First-principles data

[rev-vdW-DF2] GeSb2S2Te2 (R3m), sheet, 1 layer (remark: doubtful): CBM depth below vacuum = 5.18 eV
[rev-vdW-DF2] BP (P-6m2, No. 187), free-standing 2D crystal, 1 layer: CBM depth below vacuum = 4.32 eV
[PBE0@PBE] Li4NH, (001) film, about 10 Å thick, with Ag for the outermost Li: CBM depth below vacuum = 3.15 eV
[LDA+SOC] rhombohedral WS2, free-standing 2D crystal, 1 layer: CBM depth below vacuum = 4.13 eV
[PBEsol] delafossite AgInO2 (R-3m), (11-20) surface, 9.8 Å film: CBM depth below vacuum = 4.66 eV
[HSE06@PBE] LiC (Immm, No. 71), (100) surface, 10.9 Å film: CBM depth below vacuum = 2.27 eV
[r2SCAN] Ga3PAsSb (P3m1), (11-20) surface, 6.1 Å film: CBM depth below vacuum = 4.79 eV
[vdW-DF-cx] ZnMg4S5 (C2/m, No. 12), (100) surface, 21.2 Å film: CBM depth below vacuum = 3.54 eV
[SCAN] SnCd2O4, slab cut parallel to the (010) plane, about 10 Å thick, with Ge for the outermost Cd: CBM depth below vacuum = 4.48 eV
[HSE06] Ga2SeS, sheet: CBM depth below vacuum = 3.58 eV
[PBE+D3(BJ)] HfPtS4 (P2/m), sheet, 2 layers: CBM depth below vacuum = 5.10 eV
[PBE+D3] Zn3CdMgSe5 (R3m, No. 160), (11-20) surface, 6.1 Å film: CBM depth below vacuum = 3.49 eV
[rev-vdW-DF2] molybdomenite (PbSeO3), free-standing 2D crystal, 1 layer: CBM depth below vacuum = 2.53 eV
[PBE] Ga2TeS, free-standing 2D crystal (remark: doubtful): CBM depth below vacuum = 3.98 eV
[rSCAN] CsCl-type CsI (Pm-3m), (110) surface, 9.6 Å film: CBM depth below vacuum = 1.18 eV [experiment: CsI (Pm-3m): electron affinity 0.1 eV]
[PW91] TiSiN2O (Cc, No. 9), (010) surface, 8.7 Å film: CBM depth below vacuum = 3.26 eV
[r2SCAN] Ga3Te2Se, sheet (remark: doubtful): CBM depth below vacuum = 3.59 eV
[rev-vdW-DF2] GaSe (P-6m2, No. 187), free-standing 2D crystal, 1 layer: CBM depth below vacuum = 4.07 eV [experiment: GaSe (phase not stated): electron affinity 3.35 eV]
[PBEsol] ZnP2, slab cut parallel to the (001) plane, about 14 Å thick, with Sb for the outermost P: CBM depth below vacuum = 3.22 eV
[vdW-DF-C09] cuprite (Cu2O), (111) surface, 7.3 Å film: CBM depth below vacuum = 4.39 eV [experiment: Cu2O (cuprite, Pn-3m): electron affinity 3.1 eV (300 K, approximate)]
[PBEsol] GaInPSb (P3m1, No. 156), (11-20) surface, 8.4 Å film: CBM depth below vacuum = 3.93 eV
[RPBE] CuLaOS (P4/nmm, No. 129), (100) surface, 4.0 Å film: CBM depth below vacuum = 2.75 eV
[PBEsol] bromellite (BeO), (11-20) surface, 10.8 Å film: CBM depth below vacuum = 1.27 eV [experiment: BeO (P63mc): electron affinity 1.5 eV]
[HSE06@PBE] Ge2SSe (Pmc2_1, No. 26), free-standing 2D crystal, 2 layers (remark: doubtful): CBM depth below vacuum = 3.21 eV
[HSE06@PBE] ZrO2 (Pca21), (100) surface, 7.9 Å film: CBM depth below vacuum = 3.04 eV [experiment: ZrO2 (phase not stated): electron affinity 2.07 eV]
[LDA] WSeTe (Pm, No. 6), free-standing 2D crystal, 2 layers: CBM depth below vacuum = 4.01 eV
[PBEsol+D3] ZnCdMgTe3 (P3m1, No. 156), (11-20) surface, 9.1 Å film: CBM depth below vacuum = 3.74 eV
[HSE06@PBE] SnGe2N4 (P21/m), (010) surface, 6.4 Å film: CBM depth below vacuum = 5.10 eV
[WC] AgBiAsI (P3m1), (11-20) surface, 8.5 Å film: CBM depth below vacuum = 4.62 eV
[PBEsol] ZnMgO2 (P4/mmm, No. 123), (110) surface, 8.5 Å film: CBM depth below vacuum = 3.32 eV
[PBEsol] AlScO3 (C2/m, No. 12), (100) surface, 12.3 Å film: CBM depth below vacuum = 2.28 eV
[HSE06] GeBi2Te4 (R-3m, No. 166), free-standing 2D crystal, 2 layers: CBM depth below vacuum = 4.13 eV